{"compound": "CCF3 on the (111) surface of iridium", "method": "r2SCAN+rVV10//rev-vdW-DF2", "remark": "the same calculation in rev-vdW-DF2 missed its lab check", "energy of formation from CH4(g), HF(g) and H2(g) [eV]": 2.79}